Task: estimate the LDA result for ordered Sc0.5Al0.5N (P-4m2).
Answer: calculated band gap 2.0 eV